Calculated properties

HgAu₂Rb₈O (space group P-1) | r2SCAN | mean net atomic charge of Rb from Bader analysis 0.60 e | mean net atomic charge of Au from Bader analysis -1.07 e | mean net atomic charge of Hg from Bader analysis -1.16 e | mean net atomic charge of O from Bader analysis -1.50 e
HfBeSr₂S₅ (space group Cmc2₁) | r2SCAN | mean net atomic charge of Sr from Bader analysis 1.55 e | mean net atomic charge of Be from Bader analysis 1.68 e | mean net atomic charge of Hf from Bader analysis 2.28 e | mean net atomic charge of S from Bader analysis -1.41 e
CuIr₄La₂Si₃ (space group P-4m2) | r2SCAN | mean net atomic charge of La from Bader analysis 1.63 e | mean net atomic charge of Ir from Bader analysis -1.47 e | mean net atomic charge of Cu from Bader analysis 0.11 e | mean net atomic charge of Si from Bader analysis 0.84 e
Ti2AgAl3 (space group R-3m) | r2SCAN | mean net atomic charge of Ti from Bader analysis 1.04 e | mean net atomic charge of Ag from Bader analysis -2.63 e | mean net atomic charge of Al from Bader analysis 0.18 e
Sb2Te3 (space group C2/m) | r2SCAN+rVV10 | mean net atomic charge of Sb from Bader analysis 0.57 e | mean net atomic charge of Te from Bader analysis -0.38 e
NaAt·2H2O (space group P-1) | r2SCAN+rVV10 | mean net atomic charge of Na from Bader analysis 0.88 e | mean net atomic charge of O from Bader analysis -1.25 e | mean net atomic charge of H from Bader analysis 0.58 e | mean net atomic charge of At from Bader analysis -0.71 e
MnScB₄ (space group Pbam) | r2SCAN | mean net atomic charge of Sc from Bader analysis 1.68 e | mean net atomic charge of Mn from Bader analysis 0.69 e | mean net atomic charge of B from Bader analysis -0.59 e
Al₃Ta₂Ti₄C₃ (space group C2/c) | r2SCAN | mean net atomic charge of Ti from Bader analysis 1.44 e | mean net atomic charge of Ta from Bader analysis 1.08 e | mean net atomic charge of Al from Bader analysis -0.62 e | mean net atomic charge of C from Bader analysis -2.03 e